Computed values

TaSe2I2 bilayer by r2SCAN+rVV10 → normal stiffness 36.1 GPa/nm, shear stiffness 8.4 GPa/nm, gap between the layers' outermost nuclei 2.632 Å